HSE06 hybrid DFT predicts that a defect pair of a Nb atom occupying a Hf lattice site and a Sc atom occupying a Hf lattice site in m-HfO₂ (charge -1, spin 1/2, about C1 symmetry, nucleus: Hf with 7 O at 2.05 to 2.25 Å, 3.4 Å from the atom with the most spin) has an integrated spin magnetization in the atom's Voronoi volume of 0.006 electrons and an integrated d spin density inside the atomic PAW sphere of 0.005 electrons.
DD-PBE0 on HSE06 geometries predicts that a defect pair of a Be atom occupying a Si lattice site and a vanadium atom occupying a Si lattice site in 4H-CSi in P6₃mc, no. 186 (4H polytype, charge -2, spin 1/2, on the hexagonal site of Si and the quasi-cubic site of Si, about Cs symmetry, nucleus: Si with 4 C at 1.85 to 1.89 Å, 3.15 Å from the atom with the most spin, mean of 2 alike) has an integrated spin magnetization in the atom's Voronoi volume of 0.007 electrons.